Computed values

When polar Pca2₁ orthorhombic ZrO2 (εxx = εyy = -1% referred to the polar phase's (011) plane, this phase's own lowest-energy orientation) is calculated with LDA (remark: not checked against measurements), the calculated band gap is 3.93 eV.
When tetragonal P42/nmc HfO2 with Y substituting 6.25% of the cation sites and charge-compensating vacancies on 1.56% of the O sites (epitaxially strained to the (111) plane of the polar phase at +2% biaxial strain, in its own lowest-energy orientation, single Hf30Y2O63 SQS) is calculated with HSE06 on r²SCAN+rVV10 geometries (remark: not checked against measurements; the tetragonal cell is distorted, and is tetragonal only on average), the calculated band gap (counting any defect levels) is 5.96 eV.
We ran HSE06 on r²SCAN+rVV10 geometries on B1-phase ZnO with Sc occupying 8.33% of the cation sites and 4.17% of the cation sites vacant for charge compensation (zero external stress, random alloy modelled by one Zn42Sc4O48 SQS) (remark: this method missed its lab check) and found that its calculated band gap (counting any defect levels) is 3.12 eV.
When wurtzite GaN with Zn on 25% of the cation sites and Sn on 25% of the cation sites (stress-free, one quasi-random Ga24Zn12Sn12N48 cell, uniform polarization reversal through the layered hexagonal structure) is calculated with HSE06 on r²SCAN+rVV10 geometries, the calculated band gap (at the transition state) is 1.07 eV.
We ran HSE06 on r²SCAN+rVV10 geometries on Sc,W-codoped polar orthorhombic Hf0.5Zr0.5O2 (Pca2₁) with 12.5% Sc and 6.25% W on the cation sites (fully relaxed, one Hf13Zr13Sc4W2O64 SQS, uniform switching through the tetragonal P4_2/nmc structure) (remark: the tetragonal structure is distorted) and found that its calculated band gap (at the transition state) is 4.03 eV.
We ran HSE06 on r²SCAN+rVV10 geometries on polar orthorhombic ZrO2 (space group Pca2_1) with 3.12% of the cations replaced by Sc and 1.56% of the anions replaced by H (stress-free, single Zr31ScO63H special quasirandom structure, lowest-barrier path found without constraints for polarization reversal in 32 formula units) and found that its calculated band gap (at the transition state) is 5.57 eV.
When polar orthorhombic (Pca21) HfO2 with N on 3.12% of the anion sites and H on 3.12% of the anion sites (stress-free, Hf32O60N2H2 cell, uniform polarization reversal with the polar and spacer layers swapping roles) is calculated with HSE06 on r²SCAN+rVV10 geometries (remark: another path to the same state is lower), the calculated band gap (at the transition state) is 5.34 eV.
We ran HSE06 on r²SCAN+rVV10 geometries on antipolar Pbca-Hf0.5Zr0.5O2 with 6.25% of the host cations replaced by strontium and 3.12% of the oxygen sites left vacant to compensate (epitaxially strained to the (111) plane of the polar phase at 0% biaxial strain, in its own lowest-energy orientation, single Hf15Zr15Sr2O62 SQS) (remark: not checked against measurements) and found that its calculated band gap (counting any defect levels) is 5.47 eV.
When a bilayer of GaSe-type GaInSe2 (Se-Ga-In-Se from the bottom) on ZrSe2 in AbC AbbA stacking (anion positions in capital letters, lowest plane first, strained to remove the lattice mismatch) is calculated with HSE06 on r²SCAN+rVV10 geometries (remark: not checked against measurements), the calculated band gap is 1.20 eV.
We ran LDA on planar-constrained hexagonal h-ZnO with 8.33% of the cations replaced by Be (-2% biaxial strain relative to the wurtzite phase's (0001) plane, one Zn44Be4O48 SQS cell) (remark: the same calculation in HSE06 missed its lab check) and found that its calculated band gap (counting any defect levels) is 1.16 eV.
We ran optB86b-vdW on AbbA BccB stacking of GaSe-type In2SSe (S-In-In-Se from the bottom) on GaSe-type In2SSe (Se-In-In-S from the bottom) (stacking notation starts at the bottom, capitals mark anions) (remark: not checked against measurements) and found that its calculated band gap is 1.21 eV.
We ran LDA on (Be, Ti)-codoped AlN in the rocksalt structure (25% and 25% of cation sites, respectively) (zero external stress, random alloy modelled by one Al24Be12Ti12N48 SQS) (remark: the same calculation in HSE06 missed its lab check) and found that its calculated band gap (counting any defect levels) is 0.82 eV.
When perovskite BaZrO3 with 1 Zn for Zr and 2 Ta for Zr in 8 formula units (lowest arrangement found, stress-free, space group P4/mmm) is calculated with r²SCAN+rVV10 (remark: not checked against measurements; its symmetry isn't settled), the calculated band gap is 2.83 eV.
When tetragonal P42/nmc ZrO2 with Ho substituting 12.5% of the cation sites and charge-compensating vacancies on 3.12% of the O sites (zero external stress, random alloy modelled by one Zr28Ho4O62 SQS) is calculated with HSE06 (remark: not checked against measurements; 4f levels left out), the calculated band gap (counting any defect levels) is 5.58 eV.
We ran rev-vdW-DF2 with spin-orbit coupling on the CdCl2 (top)/HfSe2 (bottom) bilayer with antiparallel alignment and AbC BaC stacking (anion positions in capital letters, lowest plane first, strained to remove the lattice mismatch) (remark: not checked against measurements) and found that its calculated band gap is 0.41 eV.
When calcium-doped ZrO2 in the polar Pca2_1 phase, Ca on 6.25% of cation sites with compensating V_O on 3.12% of O sites ((001) film, 0% biaxial strain, one Zr30Ca2O62 SQS) is calculated with HSE06 on r²SCAN+rVV10 geometries (remark: not checked against measurements; the polar phase is strongly distorted), the calculated band gap (counting any defect levels) is 5.34 eV.
We ran r²SCAN+rVV10 on a P-stacked heterobilayer of GaSe-structured AlS over HfS2 with the AbC AbbA stacking sequence (anion positions in capital letters, lowest plane first, strained to remove the lattice mismatch) (remark: not checked against measurements) and found that its calculated band gap is 1.18 eV.
We ran HSE06 on r²SCAN+rVV10 geometries on Ce-substituted Pca2₁ ZrO2, 12.5% of cation sites ((111) film with εxx = εyy = +2% in the film plane, one Zr28Ce4O64 SQS supercell, homogeneous reversal via space group Pbcm, O atoms traversing the cation planes) and found that its calculated band gap (at the transition state) is 3.69 eV.
When a bilayer of GaSe-type GaInTe2 (Te-Ga-In-Te from the bottom) on GaSe-type GaInTe2 (Te-In-Ga-Te from the bottom) in AbbA BccB stacking (sites lettered from the bottom, anions in capitals) is calculated with optB86b-vdW (remark: not checked against measurements), the calculated band gap is 0.83 eV.
We ran HSE06 on r²SCAN+rVV10 geometries on aluminum-doped Hf0.5Zr0.5O2 in the polar Pca2_1 phase, Al on 6.25% of cation sites with compensating V_O on 1.56% of O sites (biaxially strained (+1%) (001) film, single Hf15Zr15Al2O63 SQS, coherent polarization reversal through the tetragonal structure) (remark: the tetragonal structure is distorted) and found that its calculated band gap (at the transition state) is 5.13 eV.
We ran HSE06 on r²SCAN+rVV10 geometries on polar orthorhombic ZrO2 (space group Pca2_1) with 6.25% of the cations replaced by Ta and 3.12% of the anions replaced by N (σ = 0, Zr30Ta2O62N2 SQS (one configuration), homogeneous P reversal through Pbcm, O anions traversing the metal planes) and found that its calculated band gap (at the transition state) is 4.83 eV.
When antipolar orthorhombic Pbca Hf0.5Zr0.5O2 with 3.12% uncompensated O vacancies on the O sites (epitaxially strained to the (001) plane of the polar phase at -2% biaxial strain, in its own lowest-energy orientation, single Hf16Zr16O62 SQS) is calculated with HSE06 on r²SCAN+rVV10 geometries (remark: not checked against measurements), the calculated band gap (counting any defect levels) is 2.37 eV.
When Hf0.5Zr0.5O2, polar orthorhombic Pca21 structure, O sublattice 1.56% vacant with no charge compensation ((111) film, -2% biaxial strain, Hf16Zr16O63 SQS cell, homogeneous polarization switching with polar and spacer layers interchanged) is calculated with HSE06 on r²SCAN+rVV10 geometries, the calculated band gap (at the transition state) is 2.28 eV.
We ran HSE06 on r²SCAN+rVV10 geometries on tetragonal (P42/nmc) Hf0.5Zr0.5O2 with Sc on 3.12% of the cation sites and P on 3.12% of the cation sites (stress-free, one quasi-random Hf15Zr15ScPO64 cell) (remark: not checked against measurements) and found that its calculated band gap (counting any defect levels) is 5.88 eV.